Computed values

According to LDA, K2CdGeSe4 in I-4 has a softest optical mode frequency at q = 0 (negative if unstable) of 34.84 1/cm.
According to TM, IrRhZnGa in F-43m has an average volume per atom of 13.4 Å³ per atom.
According to PBEsol, CdBeSSe in P3m1 has an average volume per atom of 20.6 Å³ per atom.
According to HSE06, ordered ZrSe0.5S0.5 in Imma has a theoretical VBM–CBM gap of 0.00 eV.
According to PET-MAD-S 1.6 (machine-learned potential), HfThI8 in I-4m2 has a formation energy from the elements of -1.32 eV/atom.
According to mBEEF, MnRhBi in F-43m has a net spin moment of 1.33 μB per atom.
At the HSE06 level, HfZrZn in P63/mmc shows an average volume per atom of 20.0 Å³ per atom.
At the DSH level, S in P3221 (+1.5% uniaxial deformation along [0001]) shows a theoretical VBM–CBM gap of 3.94 eV. When unstrained S (native sulfur, Fddd) is measured, the band gap is 2.6 eV (approximate).
According to HSE06, Sr2CoCu in R3m (remark: doubtful) has a formation energy from the elements of 0.11 eV/atom.
According to HSE06+D3(BJ), TiPtSe4 in P-3m1 has an electronic DOS in a window of about ±0.2 eV centered on the Fermi energy of 0.155 states/eV per atom.
At the HSE06 level, W3Zn2CdGa6 in Fmmm shows a theoretical VBM–CBM gap of 0.00 eV.
At the HSE06 level, ScB4N5 in I-4m2 (remark: without LO-TO splitting) shows a top zone-centre optical mode of 1181 1/cm.